| formula | case | functional | remark | segregation energy from the film's middle (negative if favorable) [eV per La] |
|---|---|---|---|---|
| unsupported 6-cation-layer Hf0.5Zr0.5O2 (001) slab cleaved from the antipolar Pbca phase | Miller indices for a 10.0 × 5.2 × 5.1 Å cell, alternating Hf and Zr planes, unpassivated, 2 La_Hf + 1 V_O per 53 Å² cell, dopants in the subsurface cation layer | r2SCAN on r2SCAN+rVV10 geometries | the same calculation in r2SCAN+rVV10 missed its lab check; the doped film is only metastable with the dopants in the middle | -0.702 |